First-principles data

Compound, Case, Functional, Remark, Bader effective charge of cobalt in the ground state [e], Bader charge of Co with the core hole (hole charge included) [e], Spin magnetic moment localised on the cobalt site in the ground state (GS) [Bohr magnetons], "Co local magnetic moment (spin part, with core hole) [Bohr magnetons]"
clean Co(0001), "surface Co atom (bonded to 9 Co, and to 2 C and Mo of the adsorbate; 0.3 Å above the adsorbate-free surface's top heavy atom) beside intact adsorbed Mo(C6H6)2, coverage 1.19 × 10¹⁴ cm⁻²", r²SCAN on r²SCAN+rVV10 geometries, "partly dissociated, with a bond stretched by over 18%", 0.14, 0.03, 1.79, 0.42